First-principles data

## TiRe2S4Se2 (P3m1), at 1 GPa
r2SCAN+D3(BJ) results
volume strain εV: -2.287 %

## Tl2RhF6 (Fm-3m), uniaxial strain ε = -3% along [110]
r2SCAN results
cell volume per atom: 17.1 Å³ per atom

## Ti6ZnSn (P4/mmm), uniaxial strain ε = -3% along [001]
PBEsol results
cell volume per atom: 16.3 Å³ per atom

## CsPo (Fm-3m)
PBEsol results
remark: without LO-TO splitting
highest Γ-point phonon frequency: 68 cm^-1